DFT results

formula, symmetry, case, functional, result
trigonal Y2LaNC2, P-3m1, "+2% biaxial strain in the (0001) plane, other dimensions held", r2SCAN meta-GGA, density of electronic states g(E) within roughly 0.2 eV on either side of the Fermi level 1.038 states/eV per atom; elastic strain energy 11.92 meV atom⁻¹; avg. in-plane stress (+ = tension) 5.337 GPa
tetragonal ordered PdIn0.5Ga0.5, P4/mmm, -, WC+SOC, density of electronic states g(E) within roughly 0.2 eV on either side of the Fermi level 0.391 states/eV per atom; mean carrier speed at the Fermi energy 7.361 10⁵ m/s
tetragonal AlCdPt2, P4/mmm, -, MN15-L, density of electronic states g(E) within roughly 0.2 eV on either side of the Fermi level 0.344 states/eV per atom
MgLuPt2Al2, P-3m1, -, HSE12s+SOC, density of electronic states g(E) within roughly 0.2 eV on either side of the Fermi level 0.370 states/eV per atom
tetragonal LiAu3, P4/mmm, -, DFT-LDA, density of electronic states g(E) within roughly 0.2 eV on either side of the Fermi level 0.273 states/eV per atom
orthorhombic MoGeSi, Imm2, on the lattice of TiGeSi, HSE06 hybrid DFT, density of electronic states g(E) within roughly 0.2 eV on either side of the Fermi level 0.283 states/eV per atom; mean carrier speed at the Fermi energy 4.735 10⁵ m/s
monoclinic ZnCoSi, P21/m, -, r2SCAN meta-GGA, density of electronic states g(E) within roughly 0.2 eV on either side of the Fermi level 0.415 states/eV per atom; direction-averaged Drude plasma frequency 3.796 eV; ρ0λ averaged over transport directions 15.13 10⁻¹⁶ Ω m²
BaLa2Cu, P4mm, on the lattice of BaLa2Ag, r2SCAN meta-GGA, density of electronic states g(E) within roughly 0.2 eV on either side of the Fermi level 1.355 states/eV per atom; mean carrier speed at the Fermi energy 2.642 10⁵ m/s; direction-averaged Drude plasma frequency 3.223 eV; ab-plane unscreened plasma frequency 3.370 eV; c-axis unscreened plasma energy 2.907 eV; ρ0λ averaged over transport directions 16.29 10⁻¹⁶ Ω m²